Simulation summary

* K3ClBr2 (space group P-3m1), at 0.5 GPa: DFT-LDA (remark: without LO-TO splitting) top zone-centre optical mode 184 1/cm
* PbGaIO₆ (space group P312), under biaxial strain of +0.5% in the (0001) plane: SCAN V/N 13.9 Å3/atom
* Mg₄NaSb₃ (space group P4/mmm), 2 GPa: HSE06 hybrid DFT theoretical minimum direct band gap 1.181 eV
* HgCu₂GeTe₃Se (space group Cm): r2SCAN meta-GGA formation energy per atom -0.18 eV/atom